DFT results

Crystal & Symmetry & System & Theory & Remark & Isotropic ²⁹Si hyperfine coupling a [MHz] & Axial ²⁹Si hyperfine coupling b (A∥ = a + 2b) [MHz] \\
\hline
diamond cubic silicon & Fd$\bar{3}$m, cubic & Ge substitutional complexed with interstitial C ($\mathrm{Ge_{Si}}$–$\mathrm{C_{i}}$), charge +1, spin 1/2, about Cs symmetry, nucleus: Si with 1 C at 1.77 Å and 2 Si at 2.29 Å, 1.77 Å from the atom with the most spin & DFT-HSE06 & sensitive to the k-mesh; rough, as it's sensitive to the k-mesh; the isotropic part lacks core polarization & 40.1 & 0.23 \\
4H-silicon carbide & - & W atom occupying a Si lattice site (WSi), 4H polytype, charge 0, spin 1, on the quasi-cubic site of Si, about C3v symmetry, nucleus: Si with 4 C at 1.87 to 1.89 Å, 3.2 Å from the atom with the most spin, mean of 3 alike & PBEsol on HSE06 geometries & the isotropic part lacks core polarization & -32.6 & -1.53 \\
alpha-quartz SiO2 & P3221 & interstitial Cu, charge +2, spin 1/2, about C1 symmetry, nucleus: Si with 4 O at 1.57 to 1.69 Å, 2.76 Å from the atom with the most spin, the lower in isotropic coupling's size of 2 such & r2SCAN on HSE06 geometries & the isotropic part lacks core polarization & 4.89 & -0.46 \\
α-aluminum oxide & R$\bar{3}$c, rhombohedral & Si atom occupying an Al lattice site complexed with an Al monovacancy (SiAl–VAl), charge +1, spin 3/2, about C3 symmetry, nucleus: Si with 6 O at 1.77 to 1.87 Å, part of the defect, 3.8 Å from the atom with the most spin & DD-PBE0 on HSE06 geometries & the ground state is unsure; the isotropic part lacks core polarization & 0.48 & -0.17 \\
β-silicon nitride & - & Al atom occupying a Si lattice site complexed with a C atom occupying a Si lattice site (AlSi–CSi), charge 0, spin 1/2, about C1 symmetry, nucleus: Si with 4 N at 1.72 to 1.74 Å, 1.72 Å from the atom with the most spin, the higher in isotropic coupling's size of 2 such & DD-PBE0 on HSE06 geometries & the isotropic part lacks core polarization & 31.2 & 0.62 \\
sinoite (disilicon dinitride oxide) & - & C atom occupying a N lattice site (CN), charge 0, spin 1/2, about C1 symmetry, nucleus: Si with 1 O at 1.62 Å, 2 N at 1.72 to 1.73 Å and 1 C at 1.81 Å, 1.81 Å from the atom with the most spin & PBEsol on HSE06 geometries & the isotropic part lacks core polarization & 28.3 & -1.10 \\